Q: What does r2SCAN+rVV10 on r2SCAN geometries give for the recoil ejection of Mo from the surface of S-modified Mo(100) (2.5 S nm⁻² added to the bare surface) (Mo launched straight out along the surface normal, 9×Mo-Mo + 1×Mo-S bonds, 0.98 Å under the highest atom, A = 0.79 nm², T = 0 K) (remark: the same calculation in r2SCAN missed its lab check on differences between elements' cohesive energies)?
A: The energy required to fully detach neutral Mo without re-optimisation of any atomic positions is 6.97 eV.

Task: estimate the HSE06 on r2SCAN geometries result for the recoil ejection of F from the surface of HfO₂(1̄11) in its monoclinic phase, terminated by 2.3 terminal and 2.3 bridging OH per square nanometre, with HF then added at 0.8 per square nanometre (F recoil perpendicular to and away from the surface, site 0.16 Å below the outermost atom, 1 F–Hf surface bond, cell area 1.31 nm², 0 K) (remark: not checked against measurements).
Answer: energy required to fully detach neutral F without re-optimisation of any atomic positions 7.01 eV

Q: What does RPBE on r2SCAN geometries give for the recoil ejection of HF from the surface of α-cristobalite SiO₂(101) (4.9 F/nm²) with 4.9 HF/nm² added (HF kicked as a whole along the outward surface normal, no covalent bonds to the surface, F 1.21 Å below the highest atom, 1.63 nm² cell, 0 K) (remark: not checked against measurements)?
A: The frozen-fragment dissociation energy for loss of neutral HF is 0.65 eV.

Q: What does r2SCAN+rVV10 on r2SCAN geometries give for the recoil ejection of F from the surface of H-terminated Si(111) (one H per surface Si) after addition of 2.6 HF per nm² (outward normal impulse on an outermost fluorine atom bound to 1 surface silicon atom, 1.15 nm² simulation cell at 0 K) (remark: the same calculation in r2SCAN missed its lab check on differences between elements' cohesive energies)?
A: The energy required to fully detach neutral F without re-optimisation of any atomic positions is 6.80 eV.

Task: estimate the RPBE on r2SCAN geometries result for the recoil ejection of Mo from the surface of monolayer MoS₂ with O substituting for S at 2.9 per nm² (kick along the outward normal to Mo, 4 Mo-S and 2 Mo-O bonds to the surface, 1.66 Å below the highest atom, 1.40 nm² cell at 0 K) (remark: not checked against measurements).
Answer: energy required to fully detach neutral Mo without re-optimisation of any atomic positions 13.14 eV

Task: estimate the PBEsol on r2SCAN geometries result for the recoil ejection of Si from the surface of β-Si₃N₄ (101̄0), starting from the bare surface, with 3 O in place of 2 N at 3.0 per nm² (kick along the outward normal to Si, 2 Si-N and 2 Si-O bonds to the surface, 0.88 Å below the highest atom, 1.32 nm² cell at 0 K) (remark: not checked against measurements).
Answer: energy required to fully detach neutral Si without re-optimisation of any atomic positions 17.46 eV

Q: What does r2SCAN+rVV10 on r2SCAN geometries give for the recoil ejection of MgF2 from the surface of initially bare MgO(100), then modified (O replaced by 2 F: 0.7 per nm²) (kick along the outward normal to the group MgF2 as a whole with ligands that it shared with its neighbours, which has 4 Mg-O and 5 F-Mg bonds to the surface and whose Mg lies 1.41 Å below the highest atom, 1.41 nm² cell at 0 K) (remark: not checked against measurements)?
A: The frozen-fragment dissociation energy for loss of neutral MgF₂ is 14.15 eV.

Task: estimate the RPBE on r2SCAN geometries result for the recoil ejection of ZnCl2 from the surface of OH-terminated a-InGaZnO₄, reconstructed, then dosed with HCl at 6.9 nm⁻² (T = 0 K, supercell area 1.16 nm², outward normal recoil of the whole ZnCl₂ species, with its Zn atom 2.13 Å deeper than the topmost atom and 2 Zn–Cl bonds to the surface) (remark: not checked against measurements; a learned potential made the glass).
Answer: frozen-fragment dissociation energy for loss of neutral ZnCl₂ 2.05 eV

Q: What does r2SCAN+rVV10 on r2SCAN geometries give for the recoil ejection of ZnF from the surface of rearranged form of fluorinated wurtzite ZnO(10-10), with F (kick along the outward normal to the group ZnF as a whole with ligands that it shared with its neighbours, which has 3 Zn-F, 1 Zn-O and 1 F-Zn bonds to the surface and whose Zn lies 1.34 Å below the highest atom, 1.34 nm² cell at 0 K) (remark: not checked against measurements)?
A: The frozen-fragment dissociation energy for loss of neutral ZnF is 8.17 eV.

Q: What does HSE06 on r2SCAN geometries give for the recoil ejection of Cl from the surface of hydroxylated α-Al2O3(0001), with 15.3 bridging OH per nm², then modified (added HCl: 0.7 per nm²) (kick along the outward normal to the Cl atom, which has no covalent bonds to the surface and is outermost, 1.37 nm² cell at 0 K) (remark: not checked against measurements; it's an ion on the surface but leaves neutral, so this includes moving an electron)?
A: The energy required to fully detach neutral Cl without re-optimisation of any atomic positions is 5.53 eV.

Q: What does PBEsol on r2SCAN geometries give for the recoil ejection of SiCl from the surface of Si₀.₅Ge₀.₅(100)-(2×1) with one H per dimer atom and 4.9 Cl per nm² substituted for H (T = 0 K, supercell area 1.22 nm², outward normal recoil of the whole SiCl species, with its Si atom 2.03 Å deeper than the topmost atom and 3 Si–Ge bonds to the surface) (remark: not checked against measurements)?
A: The frozen-fragment dissociation energy for loss of neutral SiCl is 5.72 eV.

Task: estimate the r2SCAN+rVV10 on r2SCAN geometries result for the recoil ejection of N from the surface of mixed OH/H₂O-terminated GaN(0001), 3:1 OH:H₂O over the top Ga atoms (nitrogen at a depth of 2.95 Å from the slab's highest atom, attached through 4 N–Ga bonds, recoiling perpendicularly outward, 0 K, 1.05 nm² cell) (remark: not checked against measurements).
Answer: energy required to fully detach neutral N without re-optimisation of any atomic positions 9.08 eV